Task: estimate the DFT (PBEsol) result for the neutral Va_P defect in Ag2Na4PSb in Amm2 (32-atom cell, μi = μi(pure element)).
Answer: defect formation enthalpy ΔHf 2.02 eV

Task: estimate the DFT (PBEsol) result for a neutral Si vacancy in Cu2MnSiS4 in I-42m (32-atom cell, from the pure elements).
Answer: defect formation enthalpy ΔHf 2.88 eV

Task: estimate the BEEF-vdW result for the neutral Va_Ir defect (site 2 of 3) in Ge4Ir5Sr2 in Fmmm (33-atom cell, μi = μi(pure element)) (remark: doubtful: it includes the strain energy of another functional's geometry).
Answer: defect formation enthalpy ΔHf 0.85 eV

Q: What does DFT (PBEsol) give for the neutral Mg_i defect in Al4CaMg8 in C2/m (26-atom cell, μi = μi(pure element))?
A: The defect formation enthalpy ΔHf is 1.78 eV.

Task: estimate the DFT (r2SCAN) result for the neutral Va_Ru defect in Ir3RuSc4 in I4/mmm (32-atom cell, μi = μi(pure element)).
Answer: defect formation enthalpy ΔHf 1.41 eV

Q: What does hybrid DFT (HSE06) give for the neutral Cd_Pb defect (site 6 of 6) in Cd2Pb6SeTe7 in Pm (32-atom cell, μi = μi(pure element)) (remark: doubtful: it includes the strain energy of another functional's geometry)?
A: The defect formation enthalpy ΔHf is 0.21 eV.

Q: What does DFT (r2SCAN) give for the neutral Va_S defect (site 2 of 3) in S4Se4Sn3W in Cm (24-atom cell, μi = μi(pure element))?
A: The defect formation enthalpy ΔHf is 1.74 eV.

Q: What does hybrid DFT (HSE06) give for the neutral Va_Cu defect in CaCuIn4 in P21/m (24-atom cell, μi = μi(pure element)) (remark: doubtful: it includes the strain energy of another functional's geometry)?
A: The defect formation enthalpy ΔHf is 0.29 eV.

Q: What does r²SCAN+rVV10 give for the neutral B_i defect in Al2Mg6Sr in P4/mmm (72-atom cell, μi = μi(pure element))?
A: The defect formation enthalpy ΔHf is 1.02 eV.

Q: What does mBEEF give for the neutral Va_Ti defect (next to 3 C and 3 O) in C3OTi4 in R-3m (32-atom cell, μi = μi(pure element)) (remark: doubtful: it includes the strain energy of another functional's geometry)?
A: The defect formation enthalpy ΔHf is 3.22 eV.

Q: What does DFT (PBEsol) give for the neutral Ta_Rh defect in ordered Ta2.5Nb0.5Rh in P-4m2 (32-atom cell, μi = μi(pure element))?
A: The defect formation enthalpy ΔHf is 1.32 eV.

Q: What does DFT (r2SCAN) give for the neutral Va_Hf defect in Hf2NbPd9 in P4/mmm (24-atom cell, μi = μi(pure element))?
A: The defect formation enthalpy ΔHf is 2.38 eV.

Q: What does hybrid DFT (HSE06) give for a neutral Se interstitial in Cd7S5Se2 in I-4m2 (28-atom cell, from the pure elements) (remark: doubtful: it includes the strain energy of another functional's geometry)?
A: The defect formation enthalpy ΔHf is 1.80 eV.

Q: What does DFT (r2SCAN) give for the neutral Va_Hf defect (7-fold site) in BHf2N in Cmcm (32-atom cell, μi = μi(pure element))?
A: The defect formation enthalpy ΔHf is 4.10 eV.

Task: estimate the optPBE-vdW result for the neutral Va_La defect in LaPd2Sc in P4/mmm (32-atom cell, μi = μi(pure element)) (remark: doubtful: it includes the strain energy of another functional's geometry).
Answer: defect formation enthalpy ΔHf 0.67 eV

Task: estimate the DFT (PBEsol) result for a neutral Ca vacancy in Ca2AgZn4Ge3 in P-4m2 (30-atom cell, from the pure elements).
Answer: defect formation enthalpy ΔHf 2.98 eV